DFT results

r²SCAN run on umangite (Cu3Se2), +1% biaxial strain in the (001) plane finished: density of states within about 0.2 eV of the Fermi level = 0.844 states/eV per atom, energy relative to the unstrained cell = 0.931 meV/atom, mean in-plane stress, positive in tension = 0.795 GPa
GGA-PBEsol run on SiGe in P3m1, +1.5% biaxial strain in the (0001) plane, other dimensions held finished: lowest optical phonon at the zone centre (negative if imaginary) = 70.14 cm⁻¹
PET-OMAD-S (machine-learned potential) run on rock-salt TaC in Fm-3m, -1.6% biaxial strain in the (001) plane finished: energy relative to the unstrained cell = 13.68 meV/atom, mean in-plane stress, positive in tension = -12.97 GPa
GGA-PBE run on Zr5CrSb9 in P4/n finished: largest spin moment on one atom = 3.220 μB
LDA run on Heusler FeCo2Ge, at 7.5 GPa (remark: doubtful) finished: density of states within about 0.2 eV of the Fermi level = 0.994 states/eV per atom, spin polarisation near the Fermi level = -58.64 %
GGA-PBE run on TiTaMoAl in F-43m finished: lowest optical phonon at the zone centre (negative if imaginary) = 156.8 cm⁻¹
GGA-PBEsol run on SnSiO4 in Cmmm, +1% biaxial strain in the (010) plane, other dimensions held finished: mean distance to the nearest neighbour = 1.856 Å, shortest distance from O to its first shell of neighbours = 1.780 Å, longest distance from O to its first shell of neighbours = 2.275 Å
GGA-PBEsol run on LaPd2Ge2 in I4/mmm, on the lattice of CaPd2Ge2 finished: mean distance to the nearest neighbour = 2.636 Å, mean distance from the La site to its 16 nearest neighbours = 3.284 Å
HSE06@PBE run on Al3NAs2 in I-4m2 finished: calculated smallest direct gap = 0.985 eV
PBE+D3(BJ) run on Bi2SSeTe, free-standing 2D crystal (remark: without LO-TO splitting) finished: top optical phonon = 232 cm⁻¹
GW (G₀W₀@PBE) run on 1T-HfSe2 in P-3m1, -0.8% uniaxial strain along [11-20] finished: calculated band gap = 0.82 eV [measured: unstrained HfSe2 (P-3m1): band gap 1.13 eV]
GGA-PBEsol run on cubic HfO2 (remark: doubtful) finished: elastic constant C11 = 595.8 GPa, elastic constant C12 = 110.4 GPa, Poisson's ratio (Hill average) = 0.307, longitudinal speed of sound in a polycrystal = 6.261 km/s [measured: HfO2 (phase not stated): Poisson's ratio 0.25 (bulk value)]
PBE+D3(BJ) run on ordered CdS0.5Se0.5 in P3m1, +0.75% biaxial strain in the (11-20) plane finished: hole mass (harmonic mean over directions) = 0.322 m_e
LDA run on ordered ZrS1.25Se0.75 in P3m1 (remark: doubtful: it includes the strain energy of another functional's geometry) finished: energy of formation = -1.66 eV per atom
PET-OMAD-S+D3(BJ) (machine-learned potential) run on 4H-SiC, -1.2% biaxial strain in the (0001) plane finished: lowest optical phonon at the zone centre (negative if imaginary) = 187.2 cm⁻¹
PBE+D3(BJ) run on ZrSnSe4 in P2/m finished: volume = 25.2 Å³ per atom